Computed values

- CoLaSi3 [I4mm]: r²SCAN formation energy -0.62 eV per atom
- Cs2IrNa2O4 [C2/m]: r²SCAN formation energy -1.40 eV per atom